Computed values

Calculations on AlCl/Mo(321) (surface cell area 1.11 nm²) with rev-vdW-DF2 (remark: not checked against measurements) yield an integral adsorption energy per adsorbate at 0.9 nm⁻² (negative if bound) of -3.62 eV, an integral adsorption energy per adsorbate at 1.8 nm⁻² (negative if bound) of -3.63 eV, an integral adsorption energy per adsorbate at 2.7 nm⁻² (negative if bound) of -3.63 eV, an integral adsorption energy per adsorbate at 3.6 nm⁻² (negative if bound) of -3.59 eV and an integral adsorption energy per adsorbate at 5.4 nm⁻² (negative if bound) of -3.29 eV.